Within r2SCAN, ScAuGe [#62] is found to have a magnitude of CQ(Au) of 114 MHz and a highest Au NQR frequency of 59.4 MHz.
Cr₆Rh₅Pt [#71] was studied in r2SCAN, where its convex hull distance ΔE_hull equals 5 meV per atom.
Sb on Sn's site in Ca6SnO8 [Fm-3m] (in the growth that favours it most) was studied in r2SCAN with HSE06 band edges, where its formation energy with the Fermi level at midgap equals -1.03 eV.
The Mössbauer hyperfine parameters of 197Au in CuAuF₄ [#2] was studied in r2SCAN, where its quadrupole splitting ΔEQ of Au equals 1.07 mm/s, its Vzz(Au) equals 9.12 ×10²¹ V/m² and its quadrupole asymmetry parameter for gold equals 0.83.